First-principles data

- Pb3SSe3Zn (No. 8), in the unit cell of Pb3CdSSe3: DFT-LDA calculated E_g^dir 0.707 eV
- H6KMnNa (No. 129): DFT-LDA atomic volume 11.8 Å3/atom
- ordered WSe1.2Te0.8 (No. 164): rVV10 density of states within about 0.4 eV of the Fermi energy 0.471 states/eV per atom
- Cs2I5Sc (No. 123): r2SCAN meta-GGA calculated bandgap energy 2.21 eV
- palmierite-type Ba3Nb2O8: WC (remark: doubtful) directional harmonic mean hole mass ⟨1/m_h*⟩⁻¹ 1.848 mₑ
- Cu2S5Sr2U (No. 12): GGA-PBEsol calculated bandgap energy 0.00 eV
- Au2Ni (No. 65), Cmmm ordering: EAM (force field) (remark: doubtful: it relaxed to a cell whose proportions differ from the given one's by over 8%) G_VRH 38.03 GPa, Young's modulus (Voigt–Reuss–Hill average) 105.6 GPa, highest Γ-point phonon frequency of the simulation cell 175.0 1/cm, relative energy vs. I4/mmm ordering 5.112 meV/atom, Poisson's ratio from the Hill-averaged bulk and shear moduli 0.388, isotropic aggregate V_P 3.544 km/s
- CuMg2O6Rh (No. 146), +1% [11-20] uniaxial strain: r2SCAN meta-GGA cell length a 5.056 Å, unit cell dimension c 13.40 Å, ρ_calc 5.189 g/cc, average nearest-neighbor distance ⟨d_NN⟩ 1.950 Å, shortest Rh–X distance (X in the first shell) 1.927 Å, longest Rh bond length in the first coordination shell 2.014 Å
- Cd6BeS3Te4 (R3m), at 8 GPa: HSE06 hybrid DFT calculated bandgap energy 1.00 eV
- Al5CoRuTa (No. 25): GGA-PBEsol lowest optical-branch frequency at the BZ center (negative for an imaginary mode) 60.09 1/cm
- YAuO2 (P63/mmc): GGA-PBEsol electron effective mass 0.43 mₑ
- Cs2Rb2HgSb2 (R-3m), -1% biaxial strain in the (0001) plane: PET-MAD-S 1.6 (machine-learned potential) total energy per atom referenced to zero strain 0.451 meV/atom, direction-averaged in-plane stress σ_ip (positive for tension) -0.128 GPa